When interstitial O near the interface of SiO2 on the polar faces of 4H-SiC (model 3) (1.0 Å into the amorphous SiO2 from interface 1, the Si face, (0001), of 4H-SiC against SiO2, bonded to 2 Si at charge 0, bonded to 2 Si at charge -2) is calculated with r2SCAN (remark: one site in one model; one charge is only metastable; its rebonding leaves an atom further out short of a bond; the defect moves or rebonds away from this site; the same calculation in HSE06 missed its lab check), the defect level (0/-1) above EV of 4H-SiC is 3.65 eV.